Task: estimate the r2SCAN result for LiTbO2 in Pnma.
Answer: density 6.53 g/cm³ and energy above competing phases -5 meV/atom

Q: What does r2SCAN give for Li2Ni3Zn4 in P-3m1?
A: The density is 7.03 g/cm³, the energy above competing phases is 40 meV/atom, the cohesive energy is 2.74 eV/atom and the states at Fermi level is 0.43 per eV per atom.

Q: What does PBEsol give for In6Se7 in P21/m?
A: The density is 6.28 g/cm³, the energy above competing phases is 13 meV/atom and the states at Fermi level is 0.02 per eV per atom.

Task: estimate the r2SCAN result for Cu2CdSnTe3S in Cm.
Answer: density 5.78 g/cm³, energy above competing phases 31 meV/atom and cohesive energy 3.05 eV/atom

Q: What does r²SCAN+rVV10 give for CaTh2Bi3 in Immm?
A: The density is 9.27 g/cm³, the energy above competing phases is 1 meV/atom, the cohesive energy is 4.66 eV/atom and the states at Fermi level is 0.42 per eV per atom.

Q: What does r²SCAN+rVV10 give for La4InSb2 in I-42d?
A: The density is 6.59 g/cm³, the energy above competing phases is 21 meV/atom, the cohesive energy is 4.67 eV/atom and the states at Fermi level is 0.86 per eV per atom.

Task: estimate the r²SCAN+rVV10 result for Ba3(BO3)As in P63/mmc.
Answer: density 4.99 g/cm³, energy above competing phases -43 meV/atom and cohesive energy 5.65 eV/atom

Task: estimate the r2SCAN result for Ti5MnSb2 in I4/mcm.
Answer: density 6.31 g/cm³, energy above competing phases 4 meV/atom, cohesive energy 4.41 eV/atom and states at Fermi level 0.93 per eV per atom